Simulation summary

According to r2SCAN+D3(BJ), a neutral Zr vacancy (site 2 of 3) in monoclinic PtZr₃S₄Te₄ (Pm, monoclinic) (24-atom supercell, referenced to the pure elements) has a formation energy of 6.02 eV.

According to DFT (PBEsol), a neutral C vacancy in rhombohedral NbTiCN (R3m, rhombohedral) (28-atom supercell, referenced to the pure elements) has a formation energy of 0.92 eV.